Simulation summary

Q: What does PBEsol give for TaCr2 (Fd-3m) (+0.75% biaxial strain in the (111) plane)?
A: The D(E) averaged from about 0.2 eV below to about 0.2 eV above E_F is 1.013 states/eV per atom, the elastic strain energy is 1.695 meV atom⁻¹ and the average in-plane stress (σ_xx + σ_yy)/2 (tensile > 0) is 2.716 GPa.

Task: estimate the optB88-vdW result for Ta3NbAsN3 (Cm).
Answer: D(E) averaged from about 0.2 eV below to about 0.2 eV above E_F 0.068 states/eV per atom